When the 6-cation-layer free-standing (10-10) slab of hexagonal wurtzite AlN (P63mc) (3×2 cell, bare, 1 Ga_Al per 92 Å² cell, dopants in the second cation layer) is calculated with LDA on r2SCAN+rVV10 geometries (remark: not checked against measurements), the solution energy (taking up wurtzite GaN and giving off wurtzite AlN) is -0.002 eV per Ga and the dopant-induced shift in the vacuum-level step ΔE_vac (dopant side minus far side) is 0.00 eV. We ran LDA on Ti-substituted Pca2₁ Hf0.5Zr0.5O2, 12.5% of cation sites (on a (001) polar-phase template at +2% epitaxial strain, in its own energetically favored orientation, one Hf14Zr14Ti4O64 quasirandom configuration) (remark: not checked against measurements) and found that its ΔE relative to the polar Pca2_1 film is -12.3 meV per formula unit. We ran LAK on r2SCAN geometries on an O atom (bonded to 3 Ga; 2.98 Å from the defect) at an O vacancy (charge +2; the missing O was bonded to 4 Ga; nearest metals Ga at 2.2 Å, Ga at 2.3 Å, Ga at 3.1 Å, Ga at 3.1 Å and Ga at 3.1 Å) in amorphous In-Ga-O with In:Ga = 1:5 (remark: such values missed their lab check; a learned potential made the glass; includes a lasting rearrangement of the glass) and found that its C_Q (e²qQ/h) of ¹⁷O is 5.75 MHz. We ran LAK on r2SCAN geometries on an In atom (neighbours O at 2.08, 2.11, 2.14, 2.29, 2.38 and 2.53 Å; nearest metal In at 3.15 Å; 2.24 Å from the defect) at an O vacancy (charge +2; the missing O was bonded to 3 In; nearest metals In at 2.0 Å, In at 2.0 Å, In at 2.2 Å, In at 3.4 Å and In at 3.4 Å) in amorphous In-Zn-O with In:Zn = 2:1 (remark: such values missed their lab check, which had only other elements; a learned potential made the glass) and found that its ¹¹⁵In C_Q is 211 MHz and its ηQ is 0.58.